First-principles data

r2SCAN+rVV10 run on Rb3InSb2 (Ibam), (141) surface finished: γ_surf = 0.30 J m-2
r2SCAN+rVV10 run on triclinic Al3Ca3N5 (No. 2) finished: net magnetic moment μ = 0.00 μB/atom